* 4H-carborundum (space group No. 186), substitutional Cl on the C site paired with substitutional Ti on the Si site, 4H polytype, charge +1, spin 1, on the quasi-cubic site of C and the quasi-cubic site of Si, about Cs symmetry, nucleus: Ti with 4 C at 1.96 to 2.38 Å, 1 Cl at 2.41 Å and 1 Si at 2.63 Å, part of the defect and with the most spin: PBEsol on HSE06 geometries (remark: the ground state is unsure) Voronoi atomic spin population ρ 0.595 electrons
* AlN (aluminium nitride), substitutional S on the N site paired with substitutional Si on the Al site, charge +1, spin 1/2, about Cs symmetry, nucleus: N with 1 Si at 1.77 Å and 3 Al at 1.91 to 1.94 Å, 1.77 Å from the atom with the most spin, mean of 2 alike: DD-PBE0 on HSE06 geometries isotropic hyperfine parameter A_iso of ¹⁴N 36.0 MHz, ¹⁴N dipolar HFCC A_dip (A∥ = A_iso + 2A_dip) 3.24 MHz, quadrupolar coupling constant CQ for nitrogen-14 0.94 MHz, Voronoi atomic spin population ρ 0.075 electrons
* clean Au(111), ordered monolayer of the sulfonic acid C4H10O3S (R-SO3H → RSO3* + ½ H2, R = butyl), 3.92 × 10¹⁴ molecules/cm², 2 per cell: optB88-vdW on rev-vdW-DF2 geometries (remark: not checked against measurements; noisy by about 0.05 eV; without the herringbone reconstruction) substrate work function before coating 5.51 eV
* amorphous phase of In-Ga-Zn-O with 2:1:2 cation stoichiometry, Ga atom (bonded to 5 O; 3.03 Å from the defect) at interstitial H (charge -1; as a hydroxyl; nearest metals Zn at 2.6 Å, Zn at 2.7 Å, In at 2.7 Å, Ga at 3.0 Å and Zn at 3.2 Å): LAK on r²SCAN geometries (remark: such values missed their lab check; a learned potential made the glass; it may ionize in a larger cell; metals trap two of the electrons, and in HSE06 such forms are almost never as stable as charge +1; includes a lasting rearrangement of the glass) nuclear quadrupole coupling constant C_Q of ⁷¹Ga -12.3 MHz
* carbon interstitial (C_i) in the vicinity of the SiO2–4H-SiC(11-20) interface, 0.7 Å into the amorphous SiO2 from interface 2, bonded to 1 C + 1 O at charge +2, bonded to 1 C + 1 O + 1 Si at charge -2: HSE06 (remark: one site in one model; one charge is only metastable; this method missed its lab check) vertical (-2 → -1) level relative to the valence band maximum of 4H-SiC 3.54 eV, Franck-Condon relaxation energy in charge state -1 after the vertical transition from -2 0.59 eV, ΔQ (-1/-2) 1.6 amu^½ Å
* aqueous cleavage of the Si-Sb bond of SiH2(OH)-SbH2 (a cluster model of antimony-doped silicon) by HF2⁻ with NH4⁺, 3 extra explicit H2O, [preassociated etchant] = 1 M, associative mechanism: r²SCAN-D4/SMD//B3LYP-D4 (remark: this method missed its lab check; in ωB97M-V/SMD it lies below a neighboring minimum, so is no barrier from that side) Gibbs energy ΔG of transition state 3 (hydrogen transfer step) with respect to infinitely separated reactants at 25 °C 14.8 kJ/mol
* m-HfO2 (-111) slab in vacuum (P21/c, 6 cation layers), with 2 H2O taken up on each face, doped with 1 Al for Hf and 1 interstitial H per 44 Å² cell, dopants in the outermost cation layer: LDA on r²SCAN+rVV10 geometries (remark: the same calculation in r2SCAN+rVV10 missed its lab check) segregation energy E_seg relative to the slab centre (negative = favourable) -0.666 eV per Al
* bare TiO2-terminated tetragonal SrTiO3(001) after adsorption of 2.5 HBr per nm², simulation cell with a 1.21 nm² cross-section parallel to the surface: r²SCAN+rVV10 (remark: a rebuilt layer, which a real surface needn't reach) mean QTAIM (Bader) atomic charge in the starting surface, surface O subsequently bonded to 1 added H -1.25 e, mean net atomic charge (Bader) after modification, surface O with 1 added H neighbors -1.29 e, mean length of the intact back bonds to Sr, Ti before the modification (surface O bonded to 1 H of the added atoms) 2.311 Å, mean length of the intact back bonds to Sr, Ti after the modification (surface O bonded to 1 H of the added atoms) 2.533 Å
* amorphous indium gallium oxide with an atomic In:Ga ratio of 3:1, O atom (neighbours Ga at 1.86 Å (which has 4 O), In at 2.05 Å (4 O), In at 2.37 Å (6 O); 2.42 Å from the defect) at an O vacancy (charge 0; the missing O was bonded to 2 In and 1 Ga; nearest metals In at 1.6 Å, Ga at 1.6 Å, In at 2.3 Å, In at 3.2 Å and Ga at 3.5 Å), convolved with a 1 eV broadening function, energies calibrated on the observed peak of ZnO: r²SCAN with half a core hole (remark: not checked against measurements; a learned potential made the glass) O K-edge XAS peak cross-section (1st of 5 peaks) 0.66 Mb, O K-edge absorption cross section at the 2nd of 5 peaks 0.87 Mb, σ_abs at the 3rd of 5 O K-edge peaks 0.91 Mb, photoabsorption cross-section σ at O K-edge peak 4 of 5 0.79 Mb, photoabsorption cross-section σ at O K-edge peak 5 of 5 0.42 Mb
* m-HfO2(010) sandwiched by Pt(111) electrodes, added N atom (bonded to 3 Pt at 2.03 to 2.11 Å and 2 Hf at 2.36 to 2.74 Å; 1.2 Å outside the electrode's outer plane) at interstitial N (1.2 Å outside the electrode's outer plane) in a stack: PBEsol ΔSCF on r²SCAN geometries (remark: atoms' shifts narrowly missed their lab check; one small model of the interface; the oxide's binding energies are probably too high) Fermi-level-referenced N 1s binding energy (calibrated with one measured line) 397.72 eV
* α-cristobalite SiO2(101) surface with 4.9 NH2 groups per nm², etch step (*O)3SiF + HF(g) + HF(g) → (*O)2SiF2 + *OH + HF(g) (HF breaking the Si-O back bond, with a second HF as the proton's relay), computational cell spanning 1.63 nm² in the surface plane: RPBE//r²SCAN+rVV10 (remark: r2SCAN+rVV10 missed its lab check on barriers; a better way to the gas may need less; the surface is metastable, as it has a lower form) effective activation energy Ea,eff (largest rise from any state to any subsequent state, desorption included) 1.58 eV
* bixbyite In2O3 (space group Ia-3), Ir on In's site, on the In site with 6 O neighbours at a mean 2.18 Å, net spin 1 μB at charge +1 and 0 μB at charge 0: HSE06 (remark: the carrier changes its orbital on the way; such barriers missed their lab check, and real ones can be far lower) height of the crossing point above the initial-state minimum in the configuration coordinate diagram, electron capture at q = +1 0.02 eV, Marcus barrier for electron capture in charge state +1 0.02 eV
* F/Si(111), coverage 3.9 F nm⁻², adsorbed on the clean 2×2 adatom/rest-atom reconstruction, reaction HF(g) → F(surface) + 1/2 H2(g), simulation cell with a 1.53 nm² cross-section parallel to the surface: rev-vdW-DF2//r²SCAN+rVV10 (remark: r2SCAN+rVV10 missed its lab check on metals) mean energy of reaction for building up this coverage from zero -1.86 eV
* the reaction Ni(iPr-dad)2* → Ni(CH3CH(CH3)NCHCHNC(CH3)CH3)(iPr-dad)* + H* on Ni/Si-terminated NiSi(111) precovered with 3.9 CH3 per nm², 1.54 nm² cell, iPr-dad: 1,4-diisopropyl-1,4-diazabutadiene: harmonic transition-state theory on optB88-vdW//rev-vdW-DF2 (remark: the same calculation in rev-vdW-DF2 missed its lab check on clean surfaces' barriers; any barrier to entering the layer is left out; may be too fast, as any rise to the separated fragments isn't counted) log10 of the reactive sticking coefficient at 300 °C, neglecting site blocking by the layer -2.0
* gaseous TiCl4(OH2), name: aquatetrachlorotitanium: binary-encounter-Bethe (BEB) theory on G0W0 levels//ωB97X-D3(BJ) (remark: not checked against measurements) σ_max (total electron-impact ionization) 19.6 Å², electron impact energy at maximum σ_ion 72 eV
* Nb at the Σ5 (210)[001] symmetric tilt grain boundary in fcc Ir, one solute atom per 0.83 nm²: r2SCAN (remark: not checked against measurements; the fracture surfaces are metastable) surface segregation energy from a substitutional site in bulk Ir, solute at its most stable site on either fracture surface (negative if bound) -0.30 eV